Formula & Symmetry & System & Theory & Remark & Result \\
\hline
Y3Au3Sb4 & I-43d & holes & r2SCAN+SOC & The undoped crystal's own electrons and holes change the coefficient by 10 μV/K or more up to 10¹⁸ per cm³ at 600 K and up to 10¹⁹ at 900 K, and the second set's often at heavier doping and lower temperature too. Those values, of which some even have their sign reversed, hang on the gap, and on giving electrons and holes the same relaxation time. r2SCAN usually makes a gap too narrow. HSE06 gives these bands a gap of 0.86 eV & thermoelectric power (TEP) at room temperature with doping of 1e+18 per cubic centimetre 637 μV K⁻¹; thermoelectric power (TEP) at room temperature with doping of 1e+19 per cubic centimetre 439 μV K⁻¹; thermoelectric power (TEP) at room temperature with doping of 1e+20 per cubic centimetre 246 μV K⁻¹; thermoelectric power (TEP) at room temperature with doping of 1e+21 per cubic centimetre 85 μV K⁻¹ \\
Al₂Si₂O₇ & C2/c & mobile holes (h⁺) & r2SCAN+SOC & - & thermoelectric power (TEP) at room temperature with doping of 1e+18 per cubic centimetre 696 μV K⁻¹; thermoelectric power (TEP) at room temperature with doping of 1e+19 per cubic centimetre 498 μV K⁻¹; thermoelectric power (TEP) at room temperature with doping of 1e+20 per cubic centimetre 303 μV K⁻¹; thermoelectric power (TEP) at room temperature with doping of 1e+21 per cubic centimetre 132 μV K⁻¹ \\
Ca3N2 & R-3c & electrons & r2SCAN+SOC & - & thermoelectric power (TEP) at room temperature with doping of 1e+18 per cubic centimetre -340 μV K⁻¹; thermoelectric power (TEP) at room temperature with doping of 1e+19 per cubic centimetre -158 μV K⁻¹; thermoelectric power (TEP) at room temperature with doping of 1e+20 per cubic centimetre -45 μV K⁻¹ \\
FeRuP₄ & P2/m & mobile holes (h⁺) & r2SCAN+SOC & The undoped crystal's own electrons and holes change the coefficient by 10 μV/K or more up to 10¹⁹ per cm³ at 600 K and up to 10²⁰ at 900 K, and the second set's often at heavier doping and lower temperature too. Those values hang on the gap, and on giving electrons and holes the same relaxation time. r2SCAN usually makes a gap too narrow. HSE06 gives these bands a gap of 1.11 eV & thermoelectric power (TEP) at room temperature with doping of 1e+18 per cubic centimetre 587 μV K⁻¹; thermoelectric power (TEP) at room temperature with doping of 1e+19 per cubic centimetre 391 μV K⁻¹; thermoelectric power (TEP) at room temperature with doping of 1e+20 per cubic centimetre 214 μV K⁻¹; thermoelectric power (TEP) at room temperature with doping of 1e+21 per cubic centimetre 85 μV K⁻¹ \\